rhombohedral Rb₄BeP₂ in R-3m, (11-20) facet, 5.7 Å thick film by HSE06 hybrid DFT => valence band maximum below the vacuum level 2.0 eV